First-principles data

## orthorhombic lanthanum zinc oxide La3ZnO (#74), neutral O vacancy (VO), simulation box of 30 atoms
r²SCAN results
density of states within about 0.4 eV of the Fermi energy: 0.771 states/eV per atom